Calculated properties

DFT-r2SCAN gives WO3 (P21/c) a D_calc of 7.25 g/cm³, an energy relative to the most stable decomposition products of -49 meV atom⁻¹ and a crystal binding energy relative to isolated atoms of 6.44 eV per atom. When WO3 (triclinic, P-1) is measured, the density is 7.16 g/cm³ and the cohesive energy is 6.3084 eV per atom (0 K). DFT-r2SCAN predicts that monoclinic K4IrO5 (C2) has a D_calc of 3.92 g/cm³ and a crystal binding energy relative to isolated atoms of 3.79 eV per atom. DFT-r2SCAN predicts that Zn2Ge3O8 (P4332) has a D_calc of 5.71 g/cm³, an energy relative to the most stable decomposition products of 5 meV atom⁻¹ and a crystal binding energy relative to isolated atoms of 4.65 eV per atom. Measurements on it find a density of 5.72 g/cm³ (ordered spinel, X-ray density). r2SCAN+U+rVV10 gives trigonal Ni7RhO16 (P-3m1) a D_calc of 5.43 g/cm³, an energy relative to the most stable decomposition products of 185 meV atom⁻¹ and a total density of states (TDOS) at EF of 0.13 per eV per atom. r2SCAN+rVV10 predicts that monoclinic N2SeS2O2 (C2/c) has a D_calc of 2.77 g/cm³, an energy relative to the most stable decomposition products of 361 meV atom⁻¹ and a crystal binding energy relative to isolated atoms of 3.56 eV per atom. DFT-r2SCAN gives orthorhombic CePd2Al (Pnma) a D_calc of 8.10 g/cm³, an energy relative to the most stable decomposition products of -6 meV atom⁻¹, a crystal binding energy relative to isolated atoms of 4.81 eV per atom and a total density of states (TDOS) at EF of 0.64 per eV per atom. r2SCAN+rVV10 gives rhombohedral ScGeTe3 (R-3) a D_calc of 5.33 g/cm³, an energy relative to the most stable decomposition products of -24 meV atom⁻¹ and a crystal binding energy relative to isolated atoms of 3.91 eV per atom. r2SCAN+rVV10 predicts that orthorhombic CuScSnS3 (Cmc2_1) has a D_calc of 4.50 g/cm³, an energy relative to the most stable decomposition products of 29 meV atom⁻¹ and a crystal binding energy relative to isolated atoms of 4.66 eV per atom. DFT-r2SCAN predicts that orthorhombic Rb2TiAs2O8 (Pnma) has a D_calc of 3.44 g/cm³, an energy relative to the most stable decomposition products of 42 meV atom⁻¹ and a crystal binding energy relative to isolated atoms of 4.71 eV per atom. r2SCAN+rVV10 predicts that tetragonal SrBiS2F (P4/nmm) has a D_calc of 5.58 g/cm³, an energy relative to the most stable decomposition products of -6 meV atom⁻¹ and a crystal binding energy relative to isolated atoms of 4.33 eV per atom. DFT-r2SCAN gives CrSi2-type HfSn2 a D_calc of 10.34 g/cm³, an energy relative to the most stable decomposition products of -2 meV atom⁻¹, a crystal binding energy relative to isolated atoms of 4.56 eV per atom and a total density of states (TDOS) at EF of 0.38 per eV per atom. DFT-r2SCAN predicts that orthorhombic Hf3Pd3Al2 (Cmcm) has a D_calc of 10.65 g/cm³, an energy relative to the most stable decomposition products of 113 meV atom⁻¹, a crystal binding energy relative to isolated atoms of 5.49 eV per atom and a total density of states (TDOS) at EF of 0.70 per eV per atom. r2SCAN+rVV10 gives orthorhombic NaAlPo2 (Ibam) (spin-restricted) a D_calc of 6.24 g/cm³ and a crystal binding energy relative to isolated atoms of 3.02 eV per atom. r2SCANh predicts that orthorhombic In12V3ReO28 (Imm2) has a D_calc of 6.81 g/cm³. DFT-r2SCAN gives tetragonal Mg2MnIr5B2 (P4/mbm) a D_calc of 13.97 g/cm³, an energy relative to the most stable decomposition products of -31 meV atom⁻¹, a crystal binding energy relative to isolated atoms of 5.98 eV per atom and a total density of states (TDOS) at EF of 0.28 per eV per atom. DFT-r2SCAN gives TiNiAs2 (P-3m1) a D_calc of 6.85 g/cm³, an energy relative to the most stable decomposition products of 23 meV atom⁻¹, a crystal binding energy relative to isolated atoms of 4.44 eV per atom and a total density of states (TDOS) at EF of 0.57 per eV per atom. DFT-PBEsol gives Sc2GeTe4 (C2/m) a D_calc of 5.58 g/cm³ and an energy relative to the most stable decomposition products of 38 meV atom⁻¹. DFT-r2SCAN gives monoclinic Er2Mo3Si4 (P2_1/c) a D_calc of 8.23 g/cm³, an energy relative to the most stable decomposition products of 6 meV atom⁻¹ and a total density of states (TDOS) at EF of 0.31 per eV per atom. DFT-r2SCAN gives orthorhombic Rb2AgVTe4 (Fddd) a D_calc of 4.66 g/cm³, an energy relative to the most stable decomposition products of 16 meV atom⁻¹ and a crystal binding energy relative to isolated atoms of 3.00 eV per atom. DFT-r2SCAN predicts that tetragonal CsCaFe4P4 (P4/mmm) has a D_calc of 4.70 g/cm³, an energy relative to the most stable decomposition products of 17 meV atom⁻¹, a crystal binding energy relative to isolated atoms of 4.11 eV per atom and a total density of states (TDOS) at EF of 0.42 per eV per atom. r2SCAN+U gives spinel ZnGa2O4 (Fd-3m) a D_calc of 6.18 g/cm³ and an energy relative to the most stable decomposition products of -54 meV atom⁻¹. In experiments on it, the density is 6.1544 g/cm³. DFT-PBEsol gives orthorhombic Ti3CSe (Cmcm) a D_calc of 5.81 g/cm³, an energy relative to the most stable decomposition products of -34 meV atom⁻¹ and a total density of states (TDOS) at EF of 0.51 per eV per atom. DFT-PBEsol predicts that orthorhombic La11Rh4In9 (Cmmm) has a D_calc of 7.77 g/cm³, an energy relative to the most stable decomposition products of -30 meV atom⁻¹ and a total density of states (TDOS) at EF of 0.82 per eV per atom. r2SCAN+rVV10 predicts that monoclinic ordered CuInTe0.5S1.5 (C2) has a D_calc of 5.26 g/cm³, an energy relative to the most stable decomposition products of 27 meV atom⁻¹ and a crystal binding energy relative to isolated atoms of 3.69 eV per atom. DFT-r2SCAN predicts that rhombohedral Sr3Ta4O12F2 (R-3m) has a D_calc of 6.86 g/cm³, an energy relative to the most stable decomposition products of 23 meV atom⁻¹ and a crystal binding energy relative to isolated atoms of 6.89 eV per atom. DFT-r2SCAN predicts that GdV6Ge6 (P6/mmm) has a D_calc of 7.46 g/cm³, an energy relative to the most stable decomposition products of 13 meV atom⁻¹, a crystal binding energy relative to isolated atoms of 4.71 eV per atom and a total density of states (TDOS) at EF of 0.29 per eV per atom. DFT-r2SCAN predicts that PtGe2 (Cmce) has a D_calc of 10.79 g/cm³, an energy relative to the most stable decomposition products of 104 meV atom⁻¹, a crystal binding energy relative to isolated atoms of 4.72 eV per atom and a total density of states (TDOS) at EF of 0.30 per eV per atom. DFT-r2SCAN predicts that hexagonal SmPdIn (P-62m) has a D_calc of 9.13 g/cm³, an energy relative to the most stable decomposition products of -41 meV atom⁻¹ and a total density of states (TDOS) at EF of 0.89 per eV per atom. DFT-r2SCAN predicts that Mg5Au2Cd4 (C2/m) has a D_calc of 7.36 g/cm³, an energy relative to the most stable decomposition products of 21 meV atom⁻¹, a crystal binding energy relative to isolated atoms of 2.07 eV per atom and a total density of states (TDOS) at EF of 0.28 per eV per atom. rev-vdW-DF2 gives cubic CdTe a D_calc of 5.66 g/cm³ and an energy relative to the most stable decomposition products of -238 meV atom⁻¹. Measurements on CdTe (F-43m) find a density of 5.86 g/cm³ (300 K). optB86b-vdW gives orthorhombic LuTe3 (Cmcm) a D_calc of 7.96 g/cm³, an energy relative to the most stable decomposition products of -3 meV atom⁻¹ and a total density of states (TDOS) at EF of 0.25 per eV per atom. DFT-r2SCAN gives tetragonal TlBiSe2 (I4_1/amd) (spin-restricted) a D_calc of 8.09 g/cm³, a crystal binding energy relative to isolated atoms of 2.75 eV per atom and a total density of states (TDOS) at EF of 0.173 per eV per atom.